compound, system, method, result
gaseous La(acnac)3, acnac: 4-methylamino-3-penten-2-onato, PBE0-D3(BJ), shortest La-N bond length (center to ligand) 2.556 angstrom; maximum La-N distance between the central atom and its ligands 2.594 angstrom; shortest La-O bond length (center to ligand) 2.344 angstrom; maximum La-O distance between the central atom and its ligands 2.355 angstrom; intrinsic atomic orbital charge on the central La 1.29 e; atoms-in-molecules (AIM) charge of the central La atom 2.25 e
gaseous La(iPr-fmd)⁺, "doublet, rearranged, cation of: (N,N'-diisopropylformamidinato)lanthanum", ωB97X-D3(BJ), shortest La–N interatomic distance 2.350 angstrom